r2SCAN+rVV10 gives AgAsSe₂ (R-3) a ΔH_f of -0.14 eV per atom. In the lab, AgAsSe2 (phase not stated) shows a formation enthalpy of -54.4 kJ/mol (298 K, EMF).
r2SCAN+rVV10 predicts that Ba₂ThMg₂Bi₄ intermetallic (C2/m) has a per-atom electron population of the occupied Ba(5p) states of 6.0, a centroid of the occupied Ba 5p PDOS (E_VBM = 0) of -14.21 eV, a per-atom electron population of the occupied Th(6d) states of 2.6, a per-atom electron population of the occupied Th(5f) states of 0.5, a centroid of the occupied Th 5f PDOS (E_VBM = 0) of -1.19 eV and a per-atom electron population of the occupied Bi(6s) states of 1.8.
r²SCAN gives niobium(IV) diphosphate (P2₁) a magnetic moment of 0.10 μB per atom.
r2SCAN+U gives NaAgFeF6 (P42nm) an in-plane (ab) hole effective mass of 5.0 m_e.
r2SCAN+rVV10 predicts that the strontium lanthanum yttrium telluride Sr₃La₃YTe₈ (R-3m) has a compression modulus of 41 GPa.
r²SCAN gives the lanthanum lutetium nickel silicide LaLuNi₂Si₄ (Amm2) a free-carrier plasma energy without interband screening of 4.47 eV, a lowest bare plasma energy over all polarisations of 3.50 eV, a lowest-energy plasmon of 16.00 eV, a solar absorptivity of the opaque material of 46 %, a VLT (10 nm film) of 28 % and a hyperbolic bandwidth of 0.00 eV.
r²SCAN predicts that SrAg₂Zn₂ intermetallic (I4/mmm) has an average partial charge on strontium by Bader partitioning of 1.43 e, an average partial charge on silver by Bader partitioning of -0.71 e and an average partial charge on zinc by Bader partitioning of 0.00 e.
r2SCAN+rVV10 predicts that BaMg₂Bi₂ intermetallic (P-3m1) has an average electron effective mass of 0.34 m_e.
r²SCAN gives Sc₂Pt₅Ga intermetallic (Pbam) an Im ε_inter at ħω = 3 eV of 17 and an Im ε_inter at ħω = 5 eV of 9.6.
r²SCAN gives the rubidium copper palladium fluoride RbCuPdF₅ (Pnma) an elastic constant C11 of 32.7 GPa, an elastic constant C12 of 32.1 GPa, an elastic constant C13 of 22.5 GPa, an elastic constant C22 of 104 GPa, an elastic constant C23 of 34.1 GPa and an elastic constant C33 of 76.5 GPa.
r²SCAN gives Hf2Ti4In2C (Immm) an average partial charge on hafnium by Bader partitioning of 0.73 e, an average partial charge on titanium by Bader partitioning of 0.95 e, an average partial charge on indium by Bader partitioning of -1.46 e and an average partial charge on carbon by Bader partitioning of -2.34 e.
r2SCAN+U+rVV10 gives the rubidium manganese chloride Rb₆Mn₃Cl₁₄ (P3) a ΔH_f of -1.83 eV per atom.
HSE gives BSeF (R3m) a computed bandgap energy of 4.05 eV.
r²SCAN gives Ca₂Ag₇Al₃ intermetallic (P2/m) a d_NN(Ag–Al) of 2.67 Å and a d_NN(Ca–Ag) of 3.13 Å.
r²SCAN gives La₇IrPt₄ intermetallic (Cm) an elastic constant C11 of 88.3 GPa, an elastic constant C12 of 50.6 GPa, an elastic constant C13 of 41.6 GPa, an elastic constant C22 of 94.0 GPa, an elastic constant C23 of 39.2 GPa and an elastic constant C33 of 81.2 GPa.
r²SCAN predicts that Sr₂Sc₂B₄O₁₁ (P-1) has a r²SCAN bandgap excluding SOC of 5.02 eV.